With r²SCAN, we obtain for the (101) facet of kesterite SnZnCu<sub>2</sub>S<sub>4</sub> a surface energy of 0.51 J/m².
Calculations on Hf<sub>2</sub>ScN<sub>3</sub> (C2/m) with r2SCAN+rVV10 yield a shear modulus of 190 GPa and a Young's modulus of 459 GPa.
Calculations on wurtzite-derived Mg<sub>2</sub>PN<sub>3</sub> with phonons at Γ and the response to a field (r2SCAN) yield a static permittivity, as AMSET was given it of 9.3 and a polar phonon's effective energy of 90 meV.
With PBEsol, with HSE06's band energies, we obtain for defect chalcopyrite Ga<sub>2</sub>CdSe<sub>4</sub> an acoustic phonons' share of the holes' resistance, to the nearest 5% of 5 %, a momentum relaxation time of holes of 23 fs, a hole mobility along c, where the crystal is tetragonal, trigonal or hexagonal of 37 cm²/(V s), a hole mobility from full matrix elements, along the best axis of 52 cm²/(V s), a size of the Seebeck coefficient with 10¹⁸ holes per cm³, by that model of 430 μV/K and a holes' density-of-states mass on HSE06's bands of 0.67 mₑ.